We ran r²SCAN on Al5Ga2 (R-3m, rhombohedral) and found that its electric field gradient Vzz at Ga is -1.08 ×10²¹ V/m², its Ga-site field-gradient asymmetry parameter is 0.00, its absolute value of the nuclear quadrupole coupling constant of gallium is 4.46 MHz and its highest ν_NQR(Ga) is 2.23 MHz.
We ran r2SCAN+SOC on BaAg2SiTeSe3 (P1) and found that its hole-band spin splitting is 0.00 meV, its VB spin-splitting coefficient α is 0.10 eV Å, its conduction band spin-splitting energy is 0.00 meV and its conduction-band spin-splitting coefficient α is 0.09 eV Å.
We ran r2SCAN+rVV10 shifted to the HSE06 gap on C12H9N3O2S (P-1, triclinic) and found that its refractive index in the long-wavelength limit is 1.86, its high-frequency dielectric constant is 3.47, its 589 nm refractive index is 1.93, its optical anisotropy Δn in the long-wavelength limit is 0.366, its optical anisotropy Δn (589 nm) is 0.429 and its Abbe's number is 17.
When Pt3IrSi4 (Pm, monoclinic) is calculated with r²SCAN, the elastic constant C11 is 343 GPa, the elastic constant C12 is 154 GPa, the elastic constant C13 is 123 GPa, the elastic constant C22 is 285 GPa, the elastic constant C23 is 165 GPa and the elastic constant C33 is 338 GPa.
We ran r2SCAN+U on CoZnBaF6 (C2/c, monoclinic) and found that its elastic constant C11 is 97.2 GPa, its elastic constant C12 is 59.5 GPa, its elastic constant C13 is 50.3 GPa, its elastic constant C22 is 99.8 GPa, its elastic constant C23 is 51.0 GPa and its elastic constant C33 is 80.6 GPa.
When Cu3NiLa4 (Pm, monoclinic) is calculated with r²SCAN, the interband imaginary permittivity ε″ at 3 eV is 10 and the interband imaginary permittivity ε″ at 5 eV is 5.3.
When AgPd5Ge (P4/mmm, tetragonal) is calculated with r²SCAN, the worst-axis resistivity scaling figure of merit ρ0 × λ is 15.6 ×10⁻¹⁶ Ω m².
We ran r²SCAN on GaMn4Ge3 (R3, rhombohedral) and found that its bulk modulus B is 79 GPa.